DFT results

## ZnSb₂H₄F₁₆ in No. 2
r²SCAN+rVV10 results
hole mass (at 3° from [1−11]): 7.7 m_e
hole mass (at 7° from [1−1−1]): 36 m_e

## B19 Mg₀.₅Cd₀.₅
DFT (r2SCAN) results
elastic constant (C11): 85.6 GPa
elastic constant (C12): 34.7 GPa
elastic constant (C13): 34.8 GPa
elastic constant (C22): 84.0 GPa
elastic constant (C23): 30.2 GPa
elastic constant (C33): 90.1 GPa

## FeAl in No. 123
DFT (r2SCAN) results
nearest neighbours (Fe–Al): 2.55 Å

## Y₄CuIn in No. 15
DFT (r2SCAN) results
resistivity times mean free path along worst axis: 44.4 ×10⁻¹⁶ Ω m²
spin polarisation of current: 8 %

## Na₄Al₃Cr(P₂O₇)₄ in No. 1
r²SCAN+U results
field gradient Vzz (Cr): -0.92 ×10²¹ V/m²
field gradient's asymmetry (Cr): 0.66
quadrupole coupling size (Cr): 3.35 MHz
highest NQR line (Cr): 1.79 MHz

## Ce8CoGa3 in P63mc
DFT (r2SCAN) results
electrons per atom (filled shells, Ga 4s): 1.1
band centre from the Fermi level (filled shells, Ga 4s): -5.96 eV
electrons per atom (filled shells, Ga 4p): 2.0
band centre from the Fermi level (filled shells, Ga 4p): -1.44 eV

## Fe(C₄H₄N₈)(SCN)₂·2H₂O in No. 2
r²SCAN+rVV10 results
electron density of states mass: 5.9 m_e
effective density of conduction states at 300 K: 3.6e+20 per cm³
distance to the next conduction band: 1.96 eV
hole mass: 5.8 m_e
hole density of states mass: 9.7 m_e
effective density of valence states at 300 K: 7.6e+20 per cm³

## Sc4Si2N in I4/mmm
DFT (r2SCAN) results
interband ε2 (3 eV): 11
interband ε2 (5 eV): 7.4

## BaSrGaSi in No. 38
DFT (r2SCAN) results
states at the Fermi level: 0.45 per eV per atom

## Sc3CSe2 in C2/m
DFT (r2SCAN) results
states at the Fermi level: 0.36 per eV per atom

## Sr6Pt2Ag in P-31m
DFT (r2SCAN) results
volume: 39.8 Å³/atom

## Rb₂Ce₂Fe₄O₉ in No. 65
r²SCAN+U results
electron effective mass: 2.00 m_e

## Pt₉Cu₃B₅ in No. 189
DFT (r2SCAN) results
mean Bader charge (Pt): -0.35 e
mean Bader charge (Cu): 0.43 e
mean Bader charge (B): 0.37 e

## Tl3BeCl5 in I4/mcm
r²SCAN+rVV10 results
computed least direct gap: 3.93 eV
computed band gap with spin-orbit coupling: 3.60 eV

## Y₂MnRuSi₂ in No. 115
DFT (r2SCAN) results
interband ε2 (3 eV): 11
interband ε2 (5 eV): 8.0

## Ba₂In₇Sn in No. 115
DFT (r2SCAN) results
absorption of a small sphere in water (400 to 700 nm): 13 μm²/μm³
absorption of a small sphere in water (700 to 1350 nm): 4.5 μm²/μm³

## C₁₂H₁₄CaN₈ in No. 14
r²SCAN+rVV10 results
nearest neighbours (N–H): 1.02 Å
nearest neighbours (C–H): 1.08 Å
nearest neighbours (C–N): 1.32 Å
nearest neighbours (Ca–N): 2.46 Å

## CeSn3 in Pm-3m
DFT (r2SCAN) results
states at the Fermi level per eV per atom of its element (Ce 5d): 0.41
states at the Fermi level per eV per atom of its element (Ce 4f): 1.10
states at the Fermi level per eV per atom of its element (Sn 5s): 0.077
states at the Fermi level per eV per atom of its element (Sn 5p): 0.40

## SrPt₂ZnIn in No. 119
DFT (r2SCAN) results
electrons per atom (filled shells, In 5p): 2.4
band centre from the Fermi level (filled shells, In 5p): -3.51 eV

## Zr₃RuAl₃Si₂ in No. 189
DFT (r2SCAN) results
electrons per atom (filled shells, Si 3p): 3.0
band centre from the Fermi level (filled shells, Si 3p): -3.75 eV

## WFeIr₆ in No. 123
DFT (r2SCAN) results
formation energy: -0.27 eV/atom

## Ba2Al2Ge2P in C2/m
DFT (r2SCAN) results
mean interband ε2 from 800 to 2500 nm: 9.2

## TiV₂Fe₃ in No. 123
DFT (r2SCAN) results
reflectance (450 nm): 50 %
reflectance (550 nm): 48 %
reflectance (633 nm): 50 %
reflectance (650 nm): 51 %

## Mg₂Ru₂Ge in No. 127
DFT (r2SCAN) results
quadrupole coupling size (Ru): 32.0 MHz
highest NQR line (Ru): 8.52 MHz
field gradient Vzz (Ge): 22.4 ×10²¹ V/m²
field gradient's asymmetry (Ge): 0.00
quadrupole coupling size (Ge): 106 MHz
highest NQR line (Ge): 17.7 MHz